Computed values

Q: What does ωB97M-V/C-PCM//B3LYP-D4 give for the aqueous oxidation of the Si-Ge bond of Si(GeH3)(OH)2-GeH3 (a cluster model of SiGe) by HO2⁻ (no further explicit waters, etchant at 1 mol/L, multistep oxidation) (remark: this method missed its lab check; the change with temperature is unreliable; with so few waters the barrier may be far off; ωB97M-V's barriers for Ge and SiGe are far above those from measured etch rates)?
A: The log10 of the pseudo-first-order Eyring rate constant per bond in s⁻¹ at 80 °C and 1 mol/L etchant is 8.3.

Task: estimate the LC-ωPBE-D3(BJ)/SMD//B3LYP-D4 result for the aqueous cleavage of the Ta-O bond of TaO(OH)2-OTaO(OH)2 (a cluster model of Ta2O5) by NH2OH (by its O) (3 further explicit waters, etchant at 1 mol/L, a path on which the metal first binds the new group) (remark: this method missed its lab check; the change with temperature is unreliable; the metal has fewer neighbors than in many solids, so may react far more easily than its film; the metal may hold too few waters; ωB97M-V's barriers on metals are below measured ones; forms with a further bridge, which can be much lower, were left out).
Answer: log10 of the pseudo-first-order Eyring rate constant per bond in s⁻¹ at 80 °C and 1 mol/L etchant 3.3

Q: What does ωB97M-V/C-PCM//B3LYP-D4 give for the Si–N bond-breaking reaction between H$_{2}$PO$_{4}$⁻ and a cluster mimicking silicon nitride (Si(NH$_{2}$)F$_{2}$-N(SiH$_{3}$)$_{2}$) under aqueous conditions (1 M etchant, 3 more waters treated explicitly, associative channel) (remark: this method missed its lab check; the change with temperature is unreliable; rough, as its top isn't a saddle; ωB97M-V's Si-N barriers are far below those from measured etch rates)?
A: The log10 of the pseudo-first-order Eyring rate constant per bond in s⁻¹ at 80 °C and 1 mol/L etchant is 6.8 and the log10 of the pseudo-first-order Eyring rate constant per bond in s⁻¹ at 160 °C and 1 mol/L etchant is 6.1.

Task: estimate the LC-ωPBE-D3(BJ)/SMD//B3LYP-D4 result for the aqueous cleavage of the Si-O bond of Si(OH)3-OH by water (helped by H2SO4) (3 further explicit waters, etchant at 1 mol/L, its parts already together, associative path) (remark: this method missed its lab check; the change with temperature is unreliable).
Answer: lg(k/s⁻¹) per bond from Eyring theory at 80 °C and c(preassociated etchant) = 1 mol/L 1.4 and lg(k/s⁻¹) per bond from Eyring theory at 160 °C and c(preassociated etchant) = 1 mol/L 1.7

Q: What does r2SCAN-D4/SMD//B3LYP-D4 give for the aqueous cleavage of the Si-O bond of Si(CH=CH2)(CH3)2-OSiH3 (a cluster model of a silylated oxide or low-k film) by H3PO4 (3 additional explicit water molecules, 1 M etchant, direct pathway without adduct formation) (remark: this method missed its lab check; the change with temperature is unreliable)?
A: The log10 of the pseudo-first-order Eyring rate constant per bond in s⁻¹ at 80 °C and 1 mol/L etchant is -2.9 and the log10 of the pseudo-first-order Eyring rate constant per bond in s⁻¹ at 160 °C and 1 mol/L etchant is -1.8.

Q: What does LC-ωPBE-D3(BJ)/SMD//B3LYP-D4 give for Si(SiH$_{3}$)$_{3}$-Cl + HF$_{2}$⁻ (Si-Cl cleavage in water, cluster model of halogen-etched Si) (associative path, 1 extra explicit water, 1 M etchant) (remark: this method missed its lab check; the change with temperature is unreliable; with so few waters the barrier may be far off)?
A: The log10 of the pseudo-first-order Eyring rate constant per bond in s⁻¹ at 80 °C and 1 mol/L etchant is 7.7.

Task: estimate the PBE0-D3(BJ)/SMD//B3LYP-D4 result for the aqueous oxidation of the Al-Sb bond of AlCl2(H2O)-SbH2 (a cluster model of AlSb) by H2O2 (3 further explicit waters, etchant at 1 mol/L, multistep oxidation) (remark: this method missed its lab check; the change with temperature is unreliable; the metal has fewer neighbors than in many solids, so may react far more easily than its film; the metal may hold too few waters; ωB97M-V's barriers on metals are below measured ones).
Answer: log10 of the pseudo-first-order Eyring rate constant per bond in s⁻¹ at 80 °C and 1 mol/L etchant 6.9

Task: estimate the LC-ωPBE-D3(BJ)/SMD//B3LYP-D4 result for the aqueous cleavage of the In-O bond of In(OH)2(H2O)-OSn(OH)3 (a cluster model of an oxide of In, Ga, Zn or Sn, such as IGZO or ITO) by H3PO4 (3 further explicit waters, etchant at 1 mol/L, a path on which the metal first binds the new group) (remark: this method missed its lab check; the change with temperature is unreliable; the metal has fewer neighbors than in many solids, so may react far more easily than its film; the metal may hold too few waters; ωB97M-V's barriers on metals are below measured ones; forms with a further bridge, which can be much lower, were left out).
Answer: log10 of the pseudo-first-order Eyring rate constant per bond in s⁻¹ at 80 °C and 1 mol/L etchant 6.6 and log10 of the pseudo-first-order Eyring rate constant per bond in s⁻¹ at 160 °C and 1 mol/L etchant 7.8

Task: estimate the ωB97M-V/C-PCM//B3LYP-D4 result for Sc-N bond breaking by HCl(aq) in ScN modeled as a Sc(OH)F(H$_{2}$O)-NHSc(OH)$_{2}$(H$_{2}$O) cluster (microsolvated by 3 additional H2O, c(preassociated etchant) = 1 mol/L, entering ligand first adds to the metal center) (remark: this method missed its lab check; the change with temperature is unreliable; the metal has fewer neighbors than in many solids, so may react far more easily than its film; the metal may hold too few waters; ωB97M-V's barriers on metals are below measured ones; forms with a further bridge, which can be much lower, were left out).
Answer: lg(k/s⁻¹) per bond from Eyring theory at 80 °C and c(preassociated etchant) = 1 mol/L 4.6

Q: What does ωB97M-V/C-PCM//B3LYP-D4 give for the aqueous cleavage of the Si-O bond of Si(OH)3-OH by H3PO4 (4 further explicit waters, etchant at 1 mol/L, associative path) (remark: this method missed its lab check; the change with temperature is unreliable)?
A: The log10 of the pseudo-first-order Eyring rate constant per bond in s⁻¹ at 80 °C and 1 mol/L etchant is 1.2 and the log10 of the pseudo-first-order Eyring rate constant per bond in s⁻¹ at 160 °C and 1 mol/L etchant is 1.4.

Task: estimate the PBE0-D3(BJ)/SMD//B3LYP-D4 result for the aqueous oxidation of the Ge-Si bond of GeH2-Si on an edge of a ten-atom cage cut from silicon and capped with H, as on a (100) face, with Si elsewhere (a cluster model of SiGe) by peracetic acid (multistep oxidation in 1 M etchant with 3 extra explicit solvent waters) (remark: this method missed its lab check; the change with temperature is unreliable; ωB97M-V's barriers for Ge and SiGe are far above those from measured etch rates).
Answer: log10 of the pseudo-first-order Eyring rate constant per bond in s⁻¹ at 80 °C and 1 mol/L etchant -4.1

Task: estimate the PBE0-D3(BJ)/SMD//B3LYP-D4 result for the breaking of the Zr-O bond in a cluster model of ZrO$_{2}$, Zr(OH)$_{3}$-OZr(OH)$_{3}$, by aqueous H$_{2}$O$_{2}$ along a pathway that preserves the latter's O-O bond (plus 3 explicit H2O, etchant conc. 1 M, route beginning with attachment of the incoming group to the metal) (remark: this method missed its lab check; the change with temperature is unreliable; the metal has fewer neighbors than in many solids, so may react far more easily than its film; the metal may hold too few waters; ωB97M-V's barriers on metals are below measured ones; forms with a further bridge, which can be much lower, were left out).
Answer: log10 of the pseudo-first-order Eyring rate constant per bond in s⁻¹ at 80 °C and 1 mol/L etchant 5.8

Task: estimate the r2SCAN-D4/SMD//B3LYP-D4 result for the aqueous cleavage of the Al-O bond of Al(OH)2(H2O)-OSi(OH)3 (a cluster model of a silicate of Al) by HF with H3O⁺ (3 further explicit waters, etchant at 1 mol/L, its parts already together, a path on which the metal first binds the new group) (remark: this method missed its lab check; the change with temperature is unreliable; the metal has fewer neighbors than in many solids, so may react far more easily than its film; the metal may hold too few waters; ωB97M-V's barriers on metals are below measured ones; forms with a further bridge, which can be much lower, were left out).
Answer: lg(k/s⁻¹) per bond from Eyring theory at 80 °C and c(preassociated etchant) = 1 mol/L 3.6

Task: estimate the LC-ωPBE-D3(BJ)/SMD//B3LYP-D4 result for Ge–Si bond oxidation by aqueous H$_{2}$O$_{2}$/NH$_{3}$ in the GeH(SiH$_{3}$)(OH)-SiH$_{3}$ cluster model of SiGe (1 mol dm⁻³ preassociated etchant, 3 further water molecules treated explicitly, oxidation in more than one elementary step) (remark: this method missed its lab check; the change with temperature is unreliable; ωB97M-V's barriers for Ge and SiGe are far above those from measured etch rates).
Answer: lg(k/s⁻¹) per bond from Eyring theory at 80 °C and c(preassociated etchant) = 1 mol/L -3.2

Q: What does ωB97M-V/C-PCM//B3LYP-D4 give for the aqueous cleavage of the Si-N bond of Si(NHSiH3)2(NH2)-NHSiH3 (a cluster model of silicon nitride) by HF with HCl (3 further explicit waters, etchant at 1 mol/L, its parts already together, associative path) (remark: this method missed its lab check; the change with temperature is unreliable; ωB97M-V's Si-N barriers are far below those from measured etch rates)?
A: The lg(k/s⁻¹) per bond from Eyring theory at 80 °C and c(preassociated etchant) = 1 mol/L is 8.1.

Q: What does LC-ωPBE-D3(BJ)/SMD//B3LYP-D4 give for the aqueous cleavage of the Ga-O bond of Ga(OH)2(H2O)-OZn(OH)(H2O)2 (a cluster model of an oxide of In, Ga, Zn or Sn, such as IGZO or ITO) by HF (3 further explicit waters, etchant at 1 mol/L, a path on which the metal first binds the new group) (remark: this method missed its lab check; the change with temperature is unreliable; the metal has fewer neighbors than in many solids, so may react far more easily than its film; the metal may hold too few waters; ωB97M-V's barriers on metals are below measured ones; forms with a further bridge, which can be much lower, were left out)?
A: The log10 of the pseudo-first-order Eyring rate constant per bond in s⁻¹ at 80 °C and 1 mol/L etchant is 7.2.

Task: estimate the r2SCAN-D4/SMD//B3LYP-D4 result for the Si(SiH$_{3}$)F$_{2}$-H + H$_{2}$O$_{2}$ + F⁻ reaction in water oxidizing the Si-H bond (silicon cluster model) (1 mol dm⁻³ preassociated etchant, 3 further water molecules treated explicitly, oxidation in more than one elementary step) (remark: this method missed its lab check; the change with temperature is unreliable).
Answer: lg(k/s⁻¹) per bond from Eyring theory at 80 °C and c(preassociated etchant) = 1 mol/L 6.6

Q: What does ωB97M-V/C-PCM//B3LYP-D4 give for zinc–oxygen bond breaking in Zn(OH)(H$_{2}$O)$_{2}$–OZn(OH)(H$_{2}$O)$_{2}$ on reaction with H$_{3}$PO$_{4}$ in water (cluster model of an oxide of indium, gallium, zinc or tin, for example IGZO or ITO) (plus 3 explicit H2O, etchant conc. 1 M, route beginning with attachment of the incoming group to the metal) (remark: this method missed its lab check; the change with temperature is unreliable; the metal has fewer neighbors than in many solids, so may react far more easily than its film; the metal may hold too few waters; ωB97M-V's barriers on metals are below measured ones; forms with a further bridge, which can be much lower, were left out)?
A: The log10 of the pseudo-first-order Eyring rate constant per bond in s⁻¹ at 80 °C and 1 mol/L etchant is 8.4 and the log10 of the pseudo-first-order Eyring rate constant per bond in s⁻¹ at 160 °C and 1 mol/L etchant is 9.3.

Q: What does PBE0-D3(BJ)/SMD//B3LYP-D4 give for the aqueous oxidation of the Ge-Si bond of Ge(OH)2-Si on an edge of a ten-atom cage cut from silicon and capped with H, as on a (100) face, with Si elsewhere (a cluster model of SiGe) by peracetic acid (multistep oxidation in 1 M etchant with 3 extra explicit solvent waters) (remark: this method missed its lab check; the change with temperature is unreliable; ωB97M-V's barriers for Ge and SiGe are far above those from measured etch rates)?
A: The log10 of the pseudo-first-order Eyring rate constant per bond in s⁻¹ at 80 °C and 1 mol/L etchant is -2.3.

Task: estimate the r2SCAN-D4/SMD//B3LYP-D4 result for In–O bond cleavage in InF$_{2}$(H$_{2}$O)-OIn(OH)$_{2}$(H$_{2}$O) (a cluster model of In$_{2}$O$_{3}$) by HF together with H$_{3}$O⁺ in aqueous solution (microsolvated by 3 additional H2O, c(preassociated etchant) = 1 mol/L, entering ligand first adds to the metal center) (remark: this method missed its lab check; the change with temperature is unreliable; the metal has fewer neighbors than in many solids, so may react far more easily than its film; the metal may hold too few waters; ωB97M-V's barriers on metals are below measured ones; forms with a further bridge, which can be much lower, were left out).
Answer: lg(k/s⁻¹) per bond from Eyring theory at 80 °C and c(preassociated etchant) = 1 mol/L 5.8

Q: What does LC-ωPBE-D3(BJ)/SMD//B3LYP-D4 give for the aqueous cleavage of the Hf-N bond of Hf(OH)3-NHHf(OH)3 (a cluster model of the oxidised surface of a nitride of Hf) by F⁻ (3 further explicit waters, etchant at 1 mol/L, a path on which the metal first binds the new group) (remark: this method missed its lab check; the change with temperature is unreliable; the metal has fewer neighbors than in many solids, so may react far more easily than its film; the metal may hold too few waters; ωB97M-V's barriers on metals are below measured ones; forms with a further bridge, which can be much lower, were left out)?
A: The log10 of the pseudo-first-order Eyring rate constant per bond in s⁻¹ at 80 °C and 1 mol/L etchant is 3.1.

Task: estimate the ωB97M-V/C-PCM//B3LYP-D4 result for Al-N bond breaking by H$_{2}$SO$_{4}$(aq) in AlN modeled as an Al(OH)$_{2}$(H$_{2}$O)-NHAl(OH)$_{2}$(H$_{2}$O) cluster (microsolvated by 3 additional H2O, c(preassociated etchant) = 1 mol/L, entering ligand first adds to the metal center) (remark: this method missed its lab check; the change with temperature is unreliable; the metal has fewer neighbors than in many solids, so may react far more easily than its film; the metal may hold too few waters; ωB97M-V's barriers on metals are below measured ones; forms with a further bridge, which can be much lower, were left out).
Answer: lg(k/s⁻¹) per bond from Eyring theory at 80 °C and c(preassociated etchant) = 1 mol/L 0.7 and lg(k/s⁻¹) per bond from Eyring theory at 160 °C and c(preassociated etchant) = 1 mol/L 3.1

Q: What does PBE0-D3(BJ)/SMD//B3LYP-D4 give for Si–Si bond oxidation by H$_{2}$O$_{2}$ in the presence of HCl in water (SiH(OH)$_{2}$-SiH$_{3}$ cluster model of Si) (1 mol dm⁻³ preassociated etchant, 3 further water molecules treated explicitly, oxidation in more than one elementary step) (remark: this method missed its lab check; the change with temperature is unreliable)?
A: The lg(k/s⁻¹) per bond from Eyring theory at 80 °C and c(preassociated etchant) = 1 mol/L is 0.2.

Task: estimate the r2SCAN-D4/SMD//B3LYP-D4 result for the aqueous cleavage of the Si-N bond of Si(SiH3)(NH2)2-NHSiH3 (a cluster model of silicon-rich nitride) by water (helped by H3PO4) (1 M etchant, 3 more waters treated explicitly, associative channel) (remark: this method missed its lab check; the change with temperature is unreliable; probably overstates the barrier, as another protonated group would leave first; another of the molecules may react from a side branch more easily; ωB97M-V's Si-N barriers are far below those from measured etch rates).
Answer: log10 of the pseudo-first-order Eyring rate constant per bond in s⁻¹ at 80 °C and 1 mol/L etchant 7.5

Task: estimate the r2SCAN-D4/SMD//B3LYP-D4 result for Si-O bond breaking by H$_{3}$PO$_{4}$(aq) in SiO$_{2}$ modeled as a SiF$_{3}$-OSi(OH)$_{3}$ cluster (1 M etchant, 4 more waters treated explicitly, associative channel) (remark: this method missed its lab check; the change with temperature is unreliable; the vibrations don't confirm a saddle).
Answer: log10 of the pseudo-first-order Eyring rate constant per bond in s⁻¹ at 80 °C and 1 mol/L etchant 5.8 and log10 of the pseudo-first-order Eyring rate constant per bond in s⁻¹ at 160 °C and 1 mol/L etchant 4.9

Q: What does LC-ωPBE-D3(BJ)/SMD//B3LYP-D4 give for the H$_{2}$O$_{2}$-induced oxidation in water of the Si–Ge linkage in a SiH$_{2}$(GeH$_{3}$)–GeH$_{3}$ cluster representing SiGe (multistep oxidation in 1 M etchant with 6 extra explicit solvent waters) (remark: this method missed its lab check; the change with temperature is unreliable; ωB97M-V's barriers for Ge and SiGe are far above those from measured etch rates)?
A: The log10 of the pseudo-first-order Eyring rate constant per bond in s⁻¹ at 80 °C and 1 mol/L etchant is -10.0.

Q: What does PBE0-D3(BJ)/SMD//B3LYP-D4 give for aqueous F⁻ ring opening of SiH$_{2}$(SiH$_{2}$)$_{5}$ at the SiH$_{2}$-SiH$_{2}$ Si-Si bond (cluster representation of a-Si) (1 M etchant, 3 more waters treated explicitly, associative channel) (remark: this method missed its lab check; the change with temperature is unreliable)?
A: The log10 of the pseudo-first-order Eyring rate constant per bond in s⁻¹ at 80 °C and 1 mol/L etchant is -3.7.

Task: estimate the r2SCAN-D4/SMD//B3LYP-D4 result for Ti-O bond breaking by H$_{3}$PO$_{4}$(aq) in TiO$_{2}$ modeled as a Ti(OH)$_{3}$-OTi(OH)$_{3}$ cluster (etchant at 1 mol/L, no additional explicit waters, path with prior binding of the new group to the metal) (remark: this method missed its lab check; the change with temperature is unreliable; the metal has fewer neighbors than in many solids, so may react far more easily than its film; the metal may hold too few waters; ωB97M-V's barriers on metals are below measured ones; forms with a further bridge, which can be much lower, were left out).
Answer: log10 of the pseudo-first-order Eyring rate constant per bond in s⁻¹ at 80 °C and 1 mol/L etchant 4.1 and log10 of the pseudo-first-order Eyring rate constant per bond in s⁻¹ at 160 °C and 1 mol/L etchant 5.6

Q: What does DLPNO-CCSD(T)/CBS//B3LYP-D4 plus ωB97M-V/SMD solvation give for hydrolytic cleavage of the silicon–germanium bond of the SiGe model compound Si(GeH$_{3}$)(OH)$_{2}$-GeH$_{3}$ by H2O in an aqueous medium (neat H₂O, associative path, 3 added explicit H₂O) (remark: this method missed its lab check; ωB97M-V's barriers for Ge and SiGe are far above those from measured etch rates)?
A: The per-bond log10 TST rate (rate in s⁻¹) in water alone at T = 25 °C is -1.8.

Q: What does ωB97M-V/C-PCM//B3LYP-D4 give for the Si-N cleavage reaction in the SiN_x wet etch by aqueous H$_{3}$PO$_{4}$ (model cluster SiF$_{3}$-NHSi(NH$_{2}$)$_{3}$) (1 M etchant, 3 more waters treated explicitly, associative channel) (remark: this method missed its lab check; the change with temperature is unreliable; ωB97M-V's Si-N barriers are far below those from measured etch rates)?
A: The log10 of the pseudo-first-order Eyring rate constant per bond in s⁻¹ at 80 °C and 1 mol/L etchant is 7.0 and the log10 of the pseudo-first-order Eyring rate constant per bond in s⁻¹ at 160 °C and 1 mol/L etchant is 6.8.

Q: What does ωB97M-V/C-PCM//B3LYP-D4 give for the H$_{3}$PO$_{4}$-assisted Si-Ge hydrolysis step in aqueous etching of SiGe (modeled by the SiH$_{3}$-GeH$_{3}$ cluster) (3 additional explicit water molecules, 1 M etchant, direct pathway without adduct formation) (remark: this method missed its lab check; the change with temperature is unreliable; ωB97M-V's barriers for Ge and SiGe are far above those from measured etch rates)?
A: The log10 of the pseudo-first-order Eyring rate constant per bond in s⁻¹ at 80 °C and 1 mol/L etchant is -7.5 and the log10 of the pseudo-first-order Eyring rate constant per bond in s⁻¹ at 160 °C and 1 mol/L etchant is -5.5.

Q: What does LC-ωPBE-D3(BJ)/SMD//B3LYP-D4 give for Ge–Si bond cleavage in Ge(SiH$_{3}$)(OH)$_{2}$-SiH$_{3}$ (a cluster model of SiGe) by OH⁻ in aqueous solution (1 M etchant, 4 more waters treated explicitly, associative channel) (remark: this method missed its lab check; the change with temperature is unreliable; ωB97M-V's barriers for Ge and SiGe are far above those from measured etch rates)?
A: The log10 of the pseudo-first-order Eyring rate constant per bond in s⁻¹ at 80 °C and 1 mol/L etchant is -1.9.